First-principles data

G₀W₀@r2SCAN predicts that Bi1 S3 Sc1 [Pnma] (start: r²SCAN) has a smallest vertical quasi-particle gap at the G₀W₀ level with an r²SCAN reference of 2.44 eV and an Eg,dir − Eg (G0W0 on r2SCAN) of 0.07 eV.
DFT (r2SCAN) predicts that the (11-21) surface of GdIr3B2 [P6/mmm] has a hydrogen adsorption energy calculated with the r²SCAN functional of -0.97 eV, a r2SCAN Ead(CO) of -2.537 eV and an E_ads(H) − E_ads(CO) (r²SCAN) of 1.56 eV.
RPBE predicts that N4 Sc3 Ti1(201) surface [Cmmm] (remark: on (201), with the saddle 0.20 eV below the gas) has a dissociative adsorption barrier of gas-phase H2O (RPBE) of 0.00 eV.
DFT-PBEsol predicts that spinel ZnIn2O4 [Fd-3m] has a volume per atom of 12.7 Å³/atom.